| Crystal | Space group | Theory | Mean plasma frequency [eV] |
|---|---|---|---|
| ThSc3Ru4 | R-3m | r²SCAN, from the Fermi surface | 3.90 |
| AgIn | Cmcm | r²SCAN+rVV10, from the Fermi surface | 7.60 |
| MgCu3H | Pm-3m | r²SCAN, from the Fermi surface | 7.88 |
| PtAl4 | Cmmm | r²SCAN, from the Fermi surface | 5.99 |
| Ca4AuTe3 | Pm-3m | r²SCAN, from the Fermi surface | 1.76 |
| Sr2ZrNbO6 | P2_1/c | r²SCAN, from the Fermi surface | 2.42 |
| Ta4Be2C5 | P-3m1 | r²SCAN, from the Fermi surface | 5.04 |
| Sm3Ni6Sb5 | P2_1/m | r²SCAN+rVV10, from the Fermi surface | 2.77 |
| Ti2InN | R-3m | r²SCAN, from the Fermi surface | 3.37 |
| Sc15Os5C19 | Cm | r²SCAN+rVV10, from the Fermi surface | 2.16 |
| In2MoS2 | R-3m | r²SCAN, from the Fermi surface | 5.05 |
| PdAu3H | R-3m | r²SCAN, from the Fermi surface | 7.67 |
| HgIn3C2 | Pmma | r²SCAN, from the Fermi surface | 5.32 |
| AlS2 | P-3m1 | r²SCAN, from the Fermi surface | 4.84 |
| BiCdIn2O6 | R3 | r²SCAN, from the Fermi surface | 1.36 |
| TiNiPd2 | Cmcm | r²SCAN, from the Fermi surface | 2.14 |
| AgS | F-43m | r²SCAN, from the Fermi surface | 5.26 |
| NbV2 | Fd-3m | r²SCAN+rVV10, from the Fermi surface | 3.27 |
| CsLaNi4P4 | P4/nmm | r²SCAN, from the Fermi surface | 4.03 |
| MgInN2 | I-42d | r²SCAN+rVV10, from the Fermi surface | 2.58 |
| YSi2 | P6/mmm | r²SCAN, from the Fermi surface | 7.12 |
| Sc2PdGa8 | P4/mmm | r²SCAN, from the Fermi surface | 5.38 |
| Ba5Rh2Pd2Ge4H5F | I-4m2 | r²SCAN, from the Fermi surface | 2.62 |
| CuSi2 | Fm-3m | r²SCAN, from the Fermi surface | 8.84 |
| SbO2 | Pbcn | r²SCAN+rVV10, from the Fermi surface | 2.76 |
| Te3Se4 | C2/c | r²SCAN+rVV10, from the Fermi surface | 2.54 |
| HfTiC2 | R-3m | r²SCAN, from the Fermi surface | 3.79 |
| CsMo3O9 | P6/mmm | r²SCAN+rVV10, from the Fermi surface | 3.52 |
| Sr2LaY2Se4I2 | P3m1 | r²SCAN+rVV10, from the Fermi surface | 2.90 |
| SbP | Fm-3m | r²SCAN, from the Fermi surface | 5.69 |
| Cu4S5 | I-42m | r²SCAN+rVV10, from the Fermi surface | 2.15 |
| HfAlB4 | P6/mmm | r²SCAN, from the Fermi surface | 5.78 |